DFT results

[DFT-HSE06] Mo0.111W0.889Se2 (P63/mmc), substitutionally disordered alloy: band gap from the valence band maximum to the conduction band edge at K = 1.71 eV
[r2SCAN with HSE06 band edges] Cd4OS3 (Pmn21), N(O): (0/-) level relative to the valence band maximum = 0.98 eV, (0/-) level's depth below the conduction band minimum = 0.79 eV
[DFT-HSE06] silver indium gallium telluride Ag2InGaTe4 (I-4), N(Te): (0/-) level relative to the valence band maximum = 0.04 eV, (0/-) level's depth below the conduction band minimum = 1.09 eV
[DFT-r2SCAN] Heusler ScPd2Sn, Vac(Pd)^×, Pd-rich: ΔEf without atomic relaxation = 1.12 eV, variation of the total magnetic moment = 0.0 μ_B